Computed values

PBEsol run on LaYAl2O6 in P4/mmm, at 4.5 GPa finished: average volume per atom = 10.1 Å3/atom
PBE+D3(BJ) run on LaLuO3 in P3m1, -1.2% biaxial strain in the (0001) plane finished: average volume per atom = 14.1 Å3/atom
PET-OMat-S (machine-learned potential) run on Ta3Zr2NbN3 in No. 8, (001) in-plane biaxial strain of +0.5% finished: average volume per atom = 14.3 Å3/atom
PBE+D3(BJ) run on TaWS4 in P-3m1, -2.4% biaxial strain in the (0001) plane finished: average volume per atom = 17.4 Å3/atom
revPBE run on rocksalt hafnium monocarbide finished: average volume per atom = 12.8 Å3/atom
PET-OMAD-S (machine-learned potential) run on Pb2ZrSnO6 in No. 99, -2.4% axial strain in the [001] direction finished: average volume per atom = 13.9 Å3/atom
PBEsol run on CdHg3Zn2O6 in P3m1, at 3 GPa finished: average volume per atom = 14.6 Å3/atom
PBEsol run on Hf3TiAl2C2 in No. 156, (10-10) in-plane biaxial strain of -0.75% finished: average volume per atom = 15.5 Å3/atom